crystal & space group & method & bulk modulus [GPa] \\
\hline
orthorhombic Sn$_{3}$InAl$_{4}$Cu$_{4}$Sc$_{4}$ & Immm & MACE-MPA-0 (machine-learned potential) & 82 \\